Within DD-PBE0 on HSE06 geometries, Si on Al's site next to Zr on Al's site in wurtzite AlN (P63mc) (charge 0, spin 1, about C1 symmetry, nucleus: Al with 4 N at 1.87 to 1.92 Å, 2.88 Å from the atom with the most spin) is found to have a ²⁷Al CQ of -2.15 MHz and a Voronoi spin population of the atom of 0.053 electrons. Within r2SCAN on HSE06 geometries, a defect pair of a substitutional Ca impurity at the Al site and a substitutional Ga impurity at the Al site in alpha-aluminum oxide (charge 0, spin 1/2, about C1 symmetry, nucleus: Al with 6 O at 1.85 to 1.97 Å, 1.87 Å from the atom with the most spin) is found to have a ²⁷Al CQ of -1.63 MHz and a Voronoi spin population of the atom of -0.005 electrons.